{"formula": "α-gallium sesquioxide", "case": "iridium atom occupying a gallium lattice site", "xc": "DD-RSH-CAM", "lowest stable charge [e]": 0.00}
{"formula": "2H-MoSe2", "sg": "P63/mmc", "case": "I on Se's site", "xc": "HSE06", "remark": "a charge may not be stable; this method missed its lab check", "lowest stable charge [e]": -1}
{"formula": "ordered In0.25Al0.75As", "sg": "P-43m", "case": "cobalt in an interstitial position, ordered alloy", "xc": "HSE06", "remark": "a lower state may be missing; this method missed its lab check", "lowest stable charge [e]": 0.00}